DFT results

a free-standing (101) film of 6 cation layers cut from anatase (I41/amd) TiO2, 2×1 cell, bare, doped with 2 Ga for Ti and 1 O vacancy per 39 Å² cell, dopants in the middle layers
functional: PBEsol on r2SCAN+rVV10 geometries
remark: not checked against measurements
solution energy (taking up β-Ga2O3 and giving off rutile TiO2): 0.890 eV per Ga
absolute change in vacuum-level offset upon doping: 0.06 eV